Simulation summary

At the DFT-PBEsol level, the (1 0 0) facet of tetragonal Li2ZnSiS4 (I-4) (13.8 Å thick film) shows a γ_surf of 0.58 J m-2.
According to SevenNet-0 (machine-learned potential), the (0 1 0) facet of monoclinic Hf6C5O (C2/m) (4.9 Å thick film) has a γ_surf of 3.70 J m-2.
At the optB88-vdW level, the (110) surface of IrRhZnAl (F-43m) (4.2 Å film) shows a γ_surf of 2.11 J m-2.
According to WC, the (1 1 0) facet of chalcopyrite CuBSe2 (I-42d) (7.4 Å thick film) (remark: doubtful: it includes the strain energy of another functional's geometry) has a γ_surf of 0.39 J m-2.